Computed values

Sc₂Pb₄NbBiO₁₂ in Pmm2, no. 25 was studied in PBEsol, where its formation energy equals -2.0 eV/atom.
A (100)-oriented surface of K₄NaCl₅ in C2/m, no. 12 (slab thickness = 19.1 Å) was studied in PBE+D3(BJ), where its electron affinity equals 1.1 eV.
CdHg₃S₄ in P4̄3m, no. 215 was studied in LDA, where its calculated band gap equals 0.0 eV.
Within PBEsol, Sc₂InN₃ in Immm, no. 71 is found to have a lattice constant a of 3.220 Å, a lattice constant b of 4.539 Å and a lattice constant c of 9.579 Å.